DFT results

CaZn2BiSb in P3m1 by r2SCAN+rVV10 → elastic modulus c11 92.9 GPa, elastic modulus c12 33.6 GPa, elastic modulus c13 26.3 GPa, elastic modulus c33 80.3 GPa, elastic modulus c44 3.9 GPa, elastic modulus c14 -0.8 GPa